{"formula": "Ge2 Mo1 Si2 W1", "sg": "Cmm2", "case": "2/2 superlattice", "xc": "r2SCAN meta-GGA", "cell volume per atom [A^3/atom]": 14.2}
{"formula": "As2 Mg3 P2 Sb2", "sg": "Cmm2", "case": "1/1 superlattice", "xc": "vdW-DF-cx", "DOS near E_F (about ±0.4 eV) [states/eV per atom]": 0.251}
{"formula": "Mo1 S1 Se1 Te2 V1", "sg": "P3m1", "case": "1/1 superlattice", "xc": "DFT (PBEsol)", "net magnetization [μ_B/atom]": 0.13}
{"formula": "IrPd", "sg": "P4/mmm", "case": "1 + 1 superlattice", "xc": "vdW-DF", "calculated band gap [eV]": 0.00}
{"formula": "ordered InSe0.5S0.5", "case": "free-standing 2D crystal, two monolayers stacked with a 180° twist, selenium above sulfur", "xc": "PBE+D3(BJ)", "remark": "doubtful", "IP [eV]": 6.16}
{"formula": "C1 Ge3 Si2 Sn2", "sg": "Pmm2", "xc": "DFT (PBEsol)", "ΔE_f [eV/atom]": 0.26}
{"formula": "Pt1 Te1", "case": "free-standing 2D crystal, two monolayers stacked with a 180° twist, tellurium above platinum", "xc": "rev-vdW-DF2", "a [Å]": 3.966, "mean NN distance [Å]": 2.636, "thickness between the outermost atoms [Å]": 11.10, "spacing d between monolayer centers in the bilayer [Å]": 7.044}
{"formula": "Hf4H7O", "sg": "P-43m", "xc": "DFT (PBE)", "ΔE_f [eV/atom]": -0.80}
{"formula": "Co1 Ni1 Pd1", "sg": "P3m1", "xc": "DFT (PBEsol)", "DOS near E_F (about ±0.4 eV) [states/eV per atom]": 1.203, "DOS spin polarization near E_F [%]": -65.45, "highest spin moment of any atom [Bohr magnetons]": 1.805}
{"formula": "Mg1 Pb1 Se2", "sg": "P63mc", "xc": "r2SCAN meta-GGA", "conduction-band effective mass [m_0]": 0.75}
{"formula": "Bi2 Se2 Te1", "case": "free-standing 2D crystal", "xc": "LAK", "remark": "doubtful: it includes the strain energy of another functional's geometry", "ΔE_f [eV/atom]": -0.18}
{"formula": "Hf1 N6 Nb2 Ta1 Zr2", "sg": "P3m1", "case": "1/1 superlattice", "xc": "DFT (PBEsol)", "remark": "doubtful: it includes the strain energy of another functional's geometry", "ΔE_f [eV/atom]": -1.65}
{"formula": "Pb1 Se1", "case": "free-standing 2D crystal, 2L, parallel, top-layer Pb over bottom-layer Se", "xc": "rev-vdW-DF2", "a [Å]": 4.035, "mean NN distance [Å]": 2.811, "thickness between the outermost atoms [Å]": 6.901, "spacing d between monolayer centers in the bilayer [Å]": 5.328}
{"formula": "FePt2Ni", "sg": "P4/mmm", "xc": "MACE-MPA-0 (machine-learned potential)", "cell volume per atom [A^3/atom]": 13.8}
{"formula": "Sb2SeTe2", "case": "sheet, two layers, turned 180°, Te over Se", "xc": "HSE06@PBE", "remark": "doubtful", "IP [eV]": 5.40}
{"formula": "HfSTe", "sg": "C2/m", "xc": "r2SCAN+D3(BJ)", "ΔE_f [eV/atom]": -1.41}